{"compound": "orthorhombic ScTeS", "space_group": "#63", "method": "r2SCAN+rVV10", "shear modulus [GPa]": 25.8, "Young's modulus [GPa]": 66.5, "Poisson ratio": 0.29, "density [g/cm³]": 4.54, "hydrostatic bulk modulus [GPa]": 51.2, "universal anisotropy index": 1.2}
{"compound": "monoclinic Ag7Ga3", "space_group": "#12", "method": "r²SCAN", "shear modulus [GPa]": 21.0, "Young's modulus [GPa]": 58.6, "Poisson ratio": 0.40, "density [g/cm³]": 9.48, "hydrostatic bulk modulus [GPa]": 95.0, "universal anisotropy index": 3.4}
{"compound": "Sc3Rh4Cu", "space_group": "R-3m", "method": "r²SCAN", "shear modulus [GPa]": 52.5, "Young's modulus [GPa]": 142, "Poisson ratio": 0.35, "density [g/cm³]": 8.21, "hydrostatic bulk modulus [GPa]": 158, "universal anisotropy index": 0.45}
{"compound": "monoclinic Cu2HgGeSeS3", "space_group": "#8", "method": "r²SCAN", "shear modulus [GPa]": 27.7, "Young's modulus [GPa]": 73.7, "Poisson ratio": 0.33, "density [g/cm³]": 5.78, "hydrostatic bulk modulus [GPa]": 72.7, "universal anisotropy index": 0.89}
{"compound": "CuMgF5", "space_group": "C2/c", "method": "r²SCAN", "shear modulus [GPa]": 34.3, "Young's modulus [GPa]": 91.2, "Poisson ratio": 0.33, "density [g/cm³]": 3.75, "hydrostatic bulk modulus [GPa]": 89.7, "universal anisotropy index": 6.4}
{"compound": "monoclinic Pd3Au2Sn2", "space_group": "#12", "method": "r²SCAN", "shear modulus [GPa]": 14.4, "Young's modulus [GPa]": 41.5, "Poisson ratio": 0.44, "density [g/cm³]": 12.9, "hydrostatic bulk modulus [GPa]": 110, "universal anisotropy index": 15}
{"compound": "cubic CaMnF6", "space_group": "#225", "method": "r2SCAN+U", "shear modulus [GPa]": 25.7, "Young's modulus [GPa]": 68.1, "Poisson ratio": 0.32, "density [g/cm³]": 2.62, "hydrostatic bulk modulus [GPa]": 64.5, "universal anisotropy index": 7.3, "experiment": "CaMnF6 (LiSbF6 type, R-3): density = 3.07 g/cm³ (powder, X-ray density)"}
{"compound": "rhombohedral InTiS2", "space_group": "#166", "method": "r²SCAN", "shear modulus [GPa]": 22.3, "Young's modulus [GPa]": 57.7, "Poisson ratio": 0.30, "density [g/cm³]": 4.41, "hydrostatic bulk modulus [GPa]": 46.5, "universal anisotropy index": 4.4}
{"compound": "kesterite Cu2ZnSnSe4", "space_group": "I-4", "method": "r²SCAN", "shear modulus [GPa]": 26.8, "Young's modulus [GPa]": 70.6, "Poisson ratio": 0.32, "density [g/cm³]": 5.63, "hydrostatic bulk modulus [GPa]": 64.1, "universal anisotropy index": 0.87, "experiment": "density = 5.657 g/cm³ (tetragonal, single crystal, grown by chemical transport, X-ray density)"}
{"compound": "tetragonal Ba2NbS4", "space_group": "#139", "method": "r2SCAN+rVV10", "shear modulus [GPa]": 34.4, "Young's modulus [GPa]": 88.3, "Poisson ratio": 0.28, "density [g/cm³]": 4.53, "hydrostatic bulk modulus [GPa]": 67.9, "universal anisotropy index": 0.56}
{"compound": "Hg3Se2Br2", "space_group": "C2/m", "method": "r2SCAN+rVV10", "shear modulus [GPa]": 8.6, "Young's modulus [GPa]": 23.3, "Poisson ratio": 0.35, "density [g/cm³]": 7.55, "hydrostatic bulk modulus [GPa]": 25.2, "universal anisotropy index": 1.1, "experiment": "density = 7.24 g/cm³ (powder)"}
{"compound": "monoclinic BaBiO3", "space_group": "#12", "method": "r²SCAN", "shear modulus [GPa]": 44.9, "Young's modulus [GPa]": 110, "Poisson ratio": 0.23, "density [g/cm³]": 7.72, "hydrostatic bulk modulus [GPa]": 61.6, "universal anisotropy index": 0.59, "experiment": "BaBiO3 (orthorhombic): density = 7.88 g/cm³"}
{"compound": "tetragonal TbAu2Al2", "space_group": "#129", "method": "r²SCAN", "shear modulus [GPa]": 39.9, "Young's modulus [GPa]": 107, "Poisson ratio": 0.34, "density [g/cm³]": 10.3, "hydrostatic bulk modulus [GPa]": 114, "universal anisotropy index": 0.18}
{"compound": "rhombohedral Sc7Cl12", "space_group": "#146", "method": "r²SCAN", "shear modulus [GPa]": 23.3, "Young's modulus [GPa]": 56.5, "Poisson ratio": 0.21, "density [g/cm³]": 2.82, "hydrostatic bulk modulus [GPa]": 32.6, "universal anisotropy index": 0.08}
{"compound": "tetragonal ScTaCoRu", "space_group": "#99", "method": "r²SCAN", "shear modulus [GPa]": 88.9, "Young's modulus [GPa]": 226, "Poisson ratio": 0.27, "density [g/cm³]": 10.3, "hydrostatic bulk modulus [GPa]": 164, "universal anisotropy index": 0.08}
{"compound": "tetragonal Mg2TaAl5", "space_group": "#139", "method": "r²SCAN", "shear modulus [GPa]": 47.5, "Young's modulus [GPa]": 122, "Poisson ratio": 0.28, "density [g/cm³]": 4.45, "hydrostatic bulk modulus [GPa]": 91.4, "universal anisotropy index": 1.2}
{"compound": "monoclinic Ca3Ag4Si2", "space_group": "#12", "method": "r²SCAN", "shear modulus [GPa]": 19.5, "Young's modulus [GPa]": 51.5, "Poisson ratio": 0.32, "density [g/cm³]": 4.97, "hydrostatic bulk modulus [GPa]": 34.1, "universal anisotropy index": 3.5}
{"compound": "Ti2WSn", "space_group": "P4/mmm", "method": "r²SCAN", "shear modulus [GPa]": 66.3, "Young's modulus [GPa]": 174, "Poisson ratio": 0.32, "density [g/cm³]": 9.60, "hydrostatic bulk modulus [GPa]": 157, "universal anisotropy index": 0.34}
{"compound": "monoclinic K4P2O6·4H2O", "space_group": "#9", "method": "r²SCAN", "shear modulus [GPa]": 13.4, "Young's modulus [GPa]": 35.6, "Poisson ratio": 0.33, "density [g/cm³]": 2.20, "hydrostatic bulk modulus [GPa]": 33.8, "universal anisotropy index": 0.93}
{"compound": "hexagonal YAuZn4", "space_group": "#187", "method": "r²SCAN", "shear modulus [GPa]": 48.5, "Young's modulus [GPa]": 125, "Poisson ratio": 0.29, "density [g/cm³]": 8.77, "hydrostatic bulk modulus [GPa]": 102, "universal anisotropy index": 0.13}
{"compound": "triclinic AlC3NH8Cl2", "space_group": "#2", "method": "r2SCAN+rVV10", "shear modulus [GPa]": 5.8, "Young's modulus [GPa]": 14.9, "Poisson ratio": 0.28, "density [g/cm³]": 1.56, "hydrostatic bulk modulus [GPa]": 11.1, "universal anisotropy index": 0.70}
{"compound": "monoclinic Ni2PdBi4", "space_group": "#12", "method": "r²SCAN", "shear modulus [GPa]": 29.9, "Young's modulus [GPa]": 78.3, "Poisson ratio": 0.31, "density [g/cm³]": 11, "hydrostatic bulk modulus [GPa]": 67.6, "universal anisotropy index": 0.17}
{"compound": "Mg3Au3Al2", "space_group": "P63/mcm", "method": "r²SCAN", "shear modulus [GPa]": 40.9, "Young's modulus [GPa]": 107, "Poisson ratio": 0.31, "density [g/cm³]": 8.37, "hydrostatic bulk modulus [GPa]": 93.1, "universal anisotropy index": 0.06}
{"compound": "cubic TaMnRuRh", "space_group": "#216", "method": "r²SCAN", "shear modulus [GPa]": 108, "Young's modulus [GPa]": 279, "Poisson ratio": 0.30, "density [g/cm³]": 12.3, "hydrostatic bulk modulus [GPa]": 232, "universal anisotropy index": 0.13}